Calculations on gallium bismide (P4/nmm) with rSCAN yield a density of states N(E) averaged over approximately EF ± 0.4 eV of 0.306 states/eV per atom. Calculations on CoPt2NiGe4 (Pm) with PET-OMat-S (machine-learned potential) yield a lowest optical phonon frequency at Γ (imaginary shown as negative) of 70.53 cm⁻¹. Calculations on Al5P2As2Sb (R3m) with GFN1-xTB (tight binding) yield an average volume per atom of 22.1 Å³/atom. With PBE, we obtain for SrCaHfTiO6 (F-43m) an enthalpy of formation of -3.22 eV per atom. With PET-MAD-S 1.6 (machine-learned potential), we obtain for TlGaAlSb3 (P3m1) an average volume per atom of 31.8 Å³/atom. With PBE, we obtain for InGa2Al3N6 (Cm) a minimum first-shell distance around N of 1.881 angstrom and a maximum first-shell bond length around nitrogen of 2.136 angstrom. With TPSS, we obtain for Hf4PtCd (C2/m) (remark: doubtful: it includes the strain energy of another functional's geometry) an enthalpy of formation of -0.39 eV per atom. With PBEsol, we obtain for W5MoN6 (P3m1) (strained +1.12% in shear between [0001] and [1-100]) an average distance from each atom to its closest neighbor of 1.986 angstrom, a minimum first-shell distance around N of 1.974 angstrom and a maximum first-shell bond length around nitrogen of 2.073 angstrom.